At the one-shot HSE06 on r²SCAN+rVV10 orbitals and geometries level, a freestanding (010)-oriented monoclinic Hf0.5Zr0.5O2 (P21/c) thin film with a thickness of 6 cation layers (1 HF adsorbed on each side of the slab per 27 Å² cell, alternating Hf and Zr cation planes) (remark: this method missed its lab check; sensitive to the arrangement of H; the k-mesh can miss a band edge) shows an ionisation energy (from the bulk band edge, mean of both faces) of 8.57 eV. According to r²SCAN+rVV10, a slab model of the orthorhombic Pca21 HfO2 (011) surface (free-standing, 12 cation layers) (polar axis ∥ c, adsorbate-free) (remark: not checked against measurements; it may have no barrier to the lower form; only metastable; the k-mesh can miss a band edge) has an ionisation energy (polarization's positive face) of 3.28 eV, an ionisation energy (polarization's negative face) of 6.31 eV, an electron affinity (polarization's positive face) of 1.71 eV, an electron affinity (polarization's negative face) of 4.74 eV and a calculated band gap (counting any surface states) of 1.6 eV.